Simulation summary

We ran DD-r2SCAN on an oxygen divacancy (V_O–V_O) in InGaZnO4 in No. 10 (ordered cation distribution, stable (not metastable) configuration for each charge state) (remark: not checked against measurements) and found that its Ω_rel at q = 0 is -10.9 Å³, its rate of change of formation energy with (001) in-plane biaxial tensile strain at charge 0 is 257 meV/% and its strain derivative of the defect formation energy under uniaxial tension along [100], charge state 0 is 94 meV/%.
We ran r2SCAN on In on Si's site in α-MoSi2 in I4/mmm (remark: not checked against measurements) and found that its relaxation volume is 8.9 Å³, its formation energy sensitivity to equibiaxial tensile strain in the (001) plane, ∂E_form/∂ε is -119 meV/% and its ∂E_form/∂ε for [100] uniaxial loading with free lateral relaxation, tensile strain positive is -45 meV/%.
When C on N's site next to interstitial H in β-Si3N4 in P63/m (in its lowest form at each charge) is calculated with r2SCAN (remark: the pair may not be bound; not checked against measurements), the defect relaxation volume in charge state -2 at EF = E_VBM is 8.1 Å³, the charge-state -2 relaxation volume, Fermi level pinned to the conduction band edge is 3.5 Å³, the dE_f/dε_∥ ((001) biaxial strain, tension positive, charge state -2, EF = E_VBM) is -229 meV/%, the minimum ∂E_form/∂ε over orientations, uniaxial tension along [100] with lateral relaxation, charge state -2, Fermi level at Ev is -142 meV/% and the strain coefficient of the formation energy (tension positive) for uniaxial loading along [100] with free lateral relaxation, most positive over orientations, charge -2, Fermi level at EV is 14 meV/%.
When an Al monovacancy (V_Al) in Zr4Al3 in No. 191 is calculated with r2SCAN, the relaxation volume V_rel calculated with a supercell of 189 lattice sites is -3.2 Å³ and the shortest vacancy–Al distance is 2.66 Å.
We ran r2SCAN on an Ir substitutional on Al (Ir_Al) in CuAl2 in No. 140 and found that its relaxation volume V_rel calculated with a supercell of 192 lattice sites is -5.2 Å³, its shortest defect–Al distance is 2.46 Å, its off-centre displacement of the Ir defect atom from its site is 0.25 Å and its QTAIM charge of the Ir defect atom is -2.26 e.
When a Ga interstitial (Ga_i) in rock-salt MgO (in the most stable geometry along its diffusion pathway) is calculated with HSE06 (remark: a rival form or path lies close; not checked against measurements), the defect relaxation volume in charge state +1 at EF = E_VBM is 29.5 Å³ and the charge-state +1 relaxation volume, Fermi level pinned to the conduction band edge is 39.8 Å³.
We ran r2SCAN on a N interstitial (N_i) in face-centered cubic Ir (in the most stable geometry along its diffusion pathway) (remark: the same calculation in PBEsol missed its lab check) and found that its relaxation volume is 10.5 Å³.
When interstitial Cu in wurtzite ZnO in P63mc (in the lowest form on its migration path) is calculated with HSE06 (remark: a rival form or path lies close; not checked against measurements), the defect relaxation volume in charge state +1 at EF = E_VBM is 16.2 Å³ and the charge-state +1 relaxation volume, Fermi level pinned to the conduction band edge is 18.8 Å³.
When the N–N complex (N_O–N_O) in monoclinic Ga2O3 (lowest-energy configuration for each charge state) is calculated with r2SCAN (remark: not checked against measurements), the Ω_rel at q = 0 is 2.8 Å³, the rate of change of formation energy with (001) in-plane biaxial tensile strain at charge 0 is -195 meV/% and the strain derivative of the defect formation energy under uniaxial tension along [100], charge state 0 is -91 meV/%.
When a vacancy of Zr next to interstitial H in monoclinic ZrO2 in P21/c (in its lowest form at each charge) is calculated with r2SCAN (remark: not checked against measurements), the defect relaxation volume in charge state -3 at EF = E_VBM is 7.6 Å³, the charge-state -3 relaxation volume, Fermi level pinned to the conduction band edge is 7.3 Å³, the dE_f/dε_∥ ((001) biaxial strain, tension positive, charge state -3, EF = E_VBM) is -155 meV/% and the strain coefficient of the formation energy for uniaxial stress along [100], tension positive, charge state q = -3, EF = VBM is -146 meV/%.
We ran RPBE on a Pd substitutional on Ni (Pd_Ni) in NiSi2 in No. 225 (remark: not checked against measurements) and found that its relaxation volume is 9.0 Å³, its formation energy sensitivity to equibiaxial tensile strain in the (001) plane, ∂E_form/∂ε is -45 meV/% and its ∂E_form/∂ε for [100] uniaxial loading with free lateral relaxation, tensile strain positive is -13 meV/%.
We ran r2SCAN on the P–Ga complex (P_Ge–Ga_Si) in zinc-blende SiGe in No. 216 (chemically ordered alloy, most stable configuration at every charge state) (remark: not checked against measurements) and found that its Ω_rel at q = 0 is -2.6 Å³, its rate of change of formation energy with (001) in-plane biaxial tensile strain at charge 0 is 18 meV/%, its rate of change of the formation energy with uniaxial-stress tensile strain along [110], q = 0, lowest value over orientations is 8 meV/% and its rate of change of the formation energy with uniaxial-stress tensile strain along [110], q = 0, highest value over orientations is 9 meV/%.
When interstitial Ta (Ta_i) in Al3Ta in No. 139 ((Ta-Al)_Al dumbbell interstitial in the D0_22 lattice, axis roughly ∥ ⟨001⟩) is calculated with r2SCAN, the relaxation volume V_rel calculated with a supercell of 108 lattice sites is 31.1 Å³.
When an As-vacancy complex (V_Si–As_Si) in diamond cubic Si in No. 227 (lowest-energy configuration for each charge state) is calculated with HSEsol, the defect relaxation volume in charge state +1 at EF = E_VBM is -13.5 Å³, the charge-state +1 relaxation volume, Fermi level pinned to the conduction band edge is -16.2 Å³, the lower bound over defect orientations of the formation energy change per unit tensile biaxial strain in the (001) plane, charge +1, Fermi level at VBM is 55 meV/%, the largest (most positive) strain derivative of the formation energy among defect orientations, (001) biaxial tension, charge state +1, Fermi level at the valence band maximum is 204 meV/%, the minimum ∂E_form/∂ε over orientations, uniaxial tension along [110] with lateral relaxation, charge state +1, Fermi level at Ev is -18 meV/% and the strain coefficient of the formation energy (tension positive) for uniaxial loading along [110] with free lateral relaxation, most positive over orientations, charge +1, Fermi level at EV is 183 meV/%.
We ran DD-r2SCAN on the vacancy–B complex (V_N–B_Al) in wurtzite AlN in No. 186 (lowest-energy configuration for each charge state) (remark: not checked against measurements) and found that its Ω_rel at q = 0 is -8.4 Å³, its rate of change of formation energy with (001) in-plane biaxial tensile strain at charge 0 is 133 meV/%, its rate of change of the formation energy with uniaxial-stress tensile strain along [100], q = 0, lowest value over orientations is 4 meV/% and its rate of change of the formation energy with uniaxial-stress tensile strain along [100], q = 0, highest value over orientations is 135 meV/%.
When interstitial Pt in α-quartz SiO2 in P3221 (in its lowest form at each charge) is calculated with HSE06 (remark: not checked against measurements), the defect relaxation volume in charge state +1 at EF = E_VBM is 17.7 Å³ and the charge-state +1 relaxation volume, Fermi level pinned to the conduction band edge is 34.6 Å³.
We ran r2SCAN on the N–C complex (N_O–C_Al) in α-Al2O3 in No. 167 (lowest-energy configuration for each charge state) (remark: not checked against measurements) and found that its defect relaxation volume in charge state -2 at EF = E_VBM is 10.7 Å³, its charge-state -2 relaxation volume, Fermi level pinned to the conduction band edge is -5.2 Å³, its dE_f/dε_∥ ((001) biaxial strain, tension positive, charge state -2, EF = E_VBM) is -411 meV/%, its minimum ∂E_form/∂ε over orientations, uniaxial tension along [100] with lateral relaxation, charge state -2, Fermi level at Ev is -178 meV/% and its strain coefficient of the formation energy (tension positive) for uniaxial loading along [100] with free lateral relaxation, most positive over orientations, charge -2, Fermi level at EV is -85 meV/%.
We ran r2SCAN on interstitial B in θ-TaN in P-6m2 (in the lowest form on its migration path) (remark: a rival form or path lies close; not checked against measurements) and found that its relaxation volume is 10.7 Å³.
We ran PBEsol on the vacancy–B complex (V_C–B_C) in zinc-blende SiC (in the most stable geometry along its diffusion pathway) (remark: not checked against measurements) and found that its defect relaxation volume in charge state +1 at EF = E_VBM is 3.8 Å³ and its charge-state +1 relaxation volume, Fermi level pinned to the conduction band edge is 3.2 Å³.
When the H–H complex (H_i–H_i) in fluorite CaF2 (lowest-energy configuration for each charge state) is calculated with HSE06 (remark: not checked against measurements), the Ω_rel at q = 0 is 5.2 Å³, the rate of change of formation energy with (001) in-plane biaxial tensile strain at charge 0 is -40 meV/%, the rate of change of the formation energy with uniaxial-stress tensile strain along [110], q = 0, lowest value over orientations is -15 meV/% and the rate of change of the formation energy with uniaxial-stress tensile strain along [110], q = 0, highest value over orientations is -6 meV/%.
We ran r2SCAN on interstitial H diffusion in Ni3Al in No. 221 (at the top of the highest barrier on the 3D diffusion pathway, 2 Ni and 1 Al neighboring H) (remark: run without spin, though r2SCAN would give the crystal moments; rough, from a coarse k-mesh) and found that its relaxation volume is 3.6 Å³.
We ran RPBE on Mg on Nb's site in Nb in Im-3m (remark: the same calculation in PBEsol missed its lab check) and found that its relaxation volume is 2.2 Å³, its formation energy sensitivity to equibiaxial tensile strain in the (110) plane, ∂E_form/∂ε is -11 meV/% and its ∂E_form/∂ε for [100] uniaxial loading with free lateral relaxation, tensile strain positive is -7 meV/%.
When a Ru interstitial (Ru_i) in sinoite (Si2N2O) (in the most stable geometry along its diffusion pathway) is calculated with r2SCAN (remark: a rival form or path lies close; not checked against measurements), the defect relaxation volume in charge state +1 at EF = E_VBM is -0.3 Å³ and the charge-state +1 relaxation volume, Fermi level pinned to the conduction band edge is 10.3 Å³.
We ran RPBE on a Ge substitutional on Ni (Ge_Ni) in B2 NiAl (remark: not checked against measurements) and found that its relaxation volume is 8.3 Å³, its formation energy sensitivity to equibiaxial tensile strain in the (001) plane, ∂E_form/∂ε is -53 meV/% and its ∂E_form/∂ε for [100] uniaxial loading with free lateral relaxation, tensile strain positive is -16 meV/%.